DFT results

r2SCAN gives hexagonal LiZnGe (P-6m2, No. 187) a crystal density of 4.99 g/cc, an energy relative to competing phases of -7 meV atom⁻¹, a cohesive energy of 2.58 eV per atom and a density of states at the Fermi energy of 0.15 per eV per atom.